| compound | system | functional | remark | result |
|---|---|---|---|---|
| TiN(111), with a full layer of O in the places of the next N, and H on one O in three | surface Ti atom (bonded to 3 O, and to 2 F and N of the adsorbate; 0.9 Å above the adsorbate-free surface's top heavy atom) beside reacted NF3 (split into F2N (on Ti) and F (on Ti)), coverage 1.08 per nm² | r2SCAN ΔSCF on r2SCAN+rVV10 geometries | its lab check passed, but had no case like this; an idealized termination; its calibration, in a metal, may not carry over; other products may be lower | Ti 2p3/2 core-level binding energy (CLBE, Fermi-level reference, aligned to one measured peak) 456.21 eV |
| bare (001) surface of C54-TiSi2 | surface Ti atom (bonded to 7 Si, and to Cl of the adsorbate; 0.1 Å above the adsorbate-free surface's top heavy atom) beside reacted HCl (split into Cl (on Ti) and H (on Si and Ti)), coverage 0.64 per nm² | r2SCAN ΔSCF on r2SCAN+rVV10 geometries | its lab check passed, but had no case like this; the thin slab distorts; the surface is metastable, as it has a lower form; includes a rearrangement of the slab; its calibration, in a metal, may not carry over; other products may be lower | Ti 2p3/2 core-level binding energy (CLBE, Fermi-level reference, aligned to one measured peak) 454.05 eV |
| TiN(001)/m-HfO2(010)/TiN(001) (+3.7 O/nm²) | added Ti atom (bonded to 6 O at 1.77 to 2.65 Å; 3.2 Å into the monoclinic HfO2(010) from the electrode's outer plane) at Ti on Hf's site (3.2 Å into the monoclinic HfO2(010) from the electrode's outer plane) in a stack | LAK ΔSCF on r2SCAN geometries | atoms' shifts narrowly missed their lab check; one small model of the interface; a final state screened by an electron from the metal, up to 1 eV under the poorly screened one | Ti 2p3/2 core-electron binding energy (CEBE) from the Fermi level, with one-line calibration to experiment 456.72 eV; Ti 2p BE shift vs. the mean BE inside the defect-free electrode 1.89 eV |